| crystal | case | functional | d(H–F) of the forming bond [Å] | Mayer bond index for the forming H-F bond |
|---|---|---|---|---|
| the transition state of the gas-phase protolysis SiF3OH + H2O → SiF2(OH)2 + HF | singlet path | ωB97X-D3(BJ) | 1.23 | 0.38 |